Simulation summary

We ran r²SCAN shifted to the HSE06 gap on RbK2AgF4 (space group Cmcm) and found that its photon energy at which the direct absorption coefficient reaches 1 μm⁻¹ is 4.93 eV, its theoretical optical absorption onset relative to E_g is 0.36 eV, its photon energy at which the direct absorption coefficient reaches 10 μm⁻¹ is 8.16 eV, its α_direct at λ = 589 nm is 0.00 per μm and its maximum theoretical PV efficiency for a 0.5-micrometer-thick absorber (direct absorption only) is 0.0 %.

We ran r²SCAN+U shifted to the HSE06 gap on NiGa2O4 (space group P4122) and found that its photon energy at which the direct absorption coefficient reaches 1 μm⁻¹ is 4.49 eV, its theoretical optical absorption onset relative to E_g is 0.87 eV, its photon energy at which the direct absorption coefficient reaches 10 μm⁻¹ is 5.24 eV, its α_direct at λ = 589 nm is 0.00 per μm and its maximum theoretical PV efficiency for a 0.5-micrometer-thick absorber (direct absorption only) is 0.0 %.

When Cs2U3HfO12 (space group R-3m, rhombohedral) is calculated with r²SCAN shifted to the HSE06 gap, the photon energy at which the direct absorption coefficient reaches 1 μm⁻¹ is 4.22 eV, the theoretical optical absorption onset relative to E_g is 0.50 eV, the photon energy at which the direct absorption coefficient reaches 10 μm⁻¹ is 4.56 eV, the α_direct at λ = 589 nm is 0.00 per μm and the maximum theoretical PV efficiency for a 0.5-micrometer-thick absorber (direct absorption only) is 0.0 %.

We ran r²SCAN+U shifted to the HSE06 gap on cebaite Ba3Ce2(CO3)5F2 and found that its photon energy at which the direct absorption coefficient reaches 1 μm⁻¹ is 6.55 eV, its theoretical optical absorption onset relative to E_g is 1.84 eV, its photon energy at which the direct absorption coefficient reaches 10 μm⁻¹ is 8.59 eV, its α_direct at λ = 589 nm is 0.00 per μm and its maximum theoretical PV efficiency for a 0.5-micrometer-thick absorber (direct absorption only) is 0.0 %.